A C atom (in C14H16Ru; bonded to 2 C and Ru, and to 2 Ru of the surface) of reacted Ru(EtCp)2 (split into C14H16Ru (on Ru) and 2 × H (on Ru)) on pristine ruthenium (0001) substrate (surface concentration Γ = 0.99 nm⁻²) was studied in r²SCAN on r²SCAN+rVV10 geometries (remark: other products may be lower), where its initial-state Bader charge of C (no core hole) equals -0.23 e, its Bader atomic charge q(C) in the core-hole final state, hole charge counted equals -1.09 e and its extra electrons in the adsorbate's Bader volumes with the core hole relative to the ground state (overestimate of charge transfer) equals 0.84.